Computed values

OFR2 run on AlB4N5 [Imm2], at 3 GPa finished: volume per atom = 6.7 Å^3/atom
GGA-PBEsol run on SiO2 [Ibam], -3.6% uniaxial strain along [100] finished: static k value = 4.7 [experimental value: unstrained SiO2 (amorphous, quartz glass): static permittivity 3.8]
r²SCAN+SOC run on orthorhombic NbW2Mo9 [Immm], +0.75% biaxial strain parallel to (010) finished: DOS within ~0.4 eV of EF = 0.534 states/eV per atom, strain energy per atom = 2.502 meV atom⁻¹, mean biaxial stress (tension positive) = 3.313 GPa
r²SCAN run on trigonal SrPtSO6 [P312] finished: volume per atom = 12.4 Å^3/atom
r²SCAN run on tetragonal LiSrSb [P4/nmm] finished: formation energy = -1.13 eV atom⁻¹
r²SCAN run on tetragonal ordered InSb0.5As0.5 [P4/mmm] finished: volume per atom = 25.7 Å^3/atom
r²SCAN+SOC run on orthorhombic Rh2B [Pnnm] finished: DOS within ~0.2 eV of EF = 0.788 states/eV per atom
GGA-PBEsol run on HfMo2PtS8 [C2/m] finished: Debye temperature from elastic constants = 264.5 K